Computed values

With DD-PBE0 on HSE06 geometries, we obtain for a nearest-neighbor Ti_Hf–Zr_Hf pair in monoclinic hafnium dioxide in P21/c (charge +1, spin 1/2, about C1 symmetry, nucleus: Hf with 7 O at 2.03 to 2.27 Å, 2.27 Å from the atom with the most spin) (remark: hardly checked against measurements for such a metal; the isotropic part lacks core polarization) an A_iso(¹⁷⁷Hf) of -12.3 MHz and an axial part (A∥ − A_iso)/2 of the ¹⁷⁷Hf hyperfine tensor of -0.58 MHz.